ilmenite-type cobalt(II) titanate was studied in r2SCAN meta-GGA, where its net magnetic moment μ equals 0.00 Bohr magnetons per atom.

Within G0W0@r2SCAN, monoclinic Y4Al2O9 (start: r²SCAN) is found to have a lowest direct Eg^QP (G0W0 from r2SCAN) of 6.86 eV and a minimum direct gap minus fundamental gap from G0W0 on top of r2SCAN of 0.02 eV.